DFT results

4H-silicon carbide, cadmium substituting for silicon, 4H polytype, charge +1, spin 3/2, on the hexagonal site of Si, about C3v symmetry, nucleus: C with 4 Si at 1.88 to 1.89 Å, 2.88 Å from the atom with the most spin, mean of 3 alike, the higher in isotropic coupling's size of 2 such
functional: DD-PBE0 on HSE06 geometries
isotropic ¹³C hyperfine coupling constant: 3.40 MHz
dipolar ¹³C hyperfine coupling constant T (A∥ = a_iso + 2T): 1.74 MHz
∫(ρ↑ − ρ↓) dV over the atom's Voronoi cell: 0.047 electrons